First-principles data

| Compound | Space group | Functional | in-plane birefringence |
|---|---|---|---|
| LiH$_{2}$SeI | Pmma, no. 51 | derived from perturbation theory for the dielectric response (r2SCAN) | 0.118 |
| Hg$_{2}$SCN | C2/m, no. 12 | derived from perturbation theory for the dielectric response (r2SCAN) | 1.678 |
| Hf$_{2}$GeN$_{2}$I$_{4}$ | Pm, no. 6 | derived from perturbation theory for the dielectric response (r2SCAN) | 0.274 |
| diphosphorus trisulfide | C2, no. 5 | derived from perturbation theory for the dielectric response (r2SCAN) | 0.266 |
| Mg(ClO2)2 | P-1 | derived from perturbation theory for the dielectric response (r2SCAN) | 0.243 |
| Ca(ClO2)2 | C2/m | derived from perturbation theory for the dielectric response (r2SCAN) | 0.230 |
| scandium oxyiodide | C2/m, no. 12 | derived from perturbation theory for the dielectric response (r2SCAN) | 0.090 |